O diffusion along the Σ13 (431)[-111] symmetric tilt grain boundary in bcc W was studied in RPBE (remark: the same calculation in r2SCAN missed its lab check), where its E_segr vs the solute in its ground-state site in bulk W (<0 = bound) equals -2.78 eV.